r2SCAN+rVV10 predicts that CsCrI3 (Pnnm) has a density of 4.86 g/cm3, a signed distance to the hull of all other phases (positive above) of -3 meV atom⁻¹ and an energy of cohesion of 2.87 eV/atom. DFT (r2SCAN) gives YZnAl (No. 63) a density of 5.14 g/cm3, a signed distance to the hull of all other phases (positive above) of 45 meV atom⁻¹, an energy of cohesion of 3.53 eV/atom and a N(EF) of 0.61 per eV per atom. hybrid DFT (HSE06) gives LuOF (R-3m) a calculated energy gap of 6.87 eV. r2SCAN+U predicts that Ni2O3 (R-3c) has a magnetic moment per atom of 0.40 μB/atom.